Computed values

compound & system & theory & remark & isotropic ¹¹⁵In hyperfine coupling a [MHz] & axial ¹¹⁵In hyperfine coupling b (A∥ = a + 2b) [MHz] \\
\hline
cubic indium oxide & V_In-W_In pair, charge +1, spin 1/2, on the In site with 6 O at a mean 2.18 Å and the In site with 6 O at a mean 2.19 Å, about C1 symmetry, nucleus: In with 6 O at 2.11 to 2.22 Å, 2.16 Å from the atom with the most spin & PBEsol on HSE06 geometries & this charge is never the stable one; the isotropic part lacks core polarization & -131 & -1.61 \\